DFT results

CoFe2(AsO4)2(OH)2·4H2O (space group P21/c); HSE06; calculated Eg (direct) 3.00 eV
Ba2YF8 (space group C2/m); r2SCAN; density 5.14 g/cm^3
HfTiO4 (space group I-4m2); r2SCAN; m*_DOS (electrons) 1.7 m_e; CB effective density of states at room temperature 5.7e+19 cm^-3; CB1–CB2 separation 1.14 eV; hole effective mass 3.1 m_e; hole DOS effective mass 4.4 m_e; Nv at room temperature 2.3e+20 cm^-3
YPd2GeSi (space group P4/nmm); r2SCAN; width of the energy range where the principal components of Re ε differ in sign 0.00 eV; mean interband ε″ (800–2500 nm) 30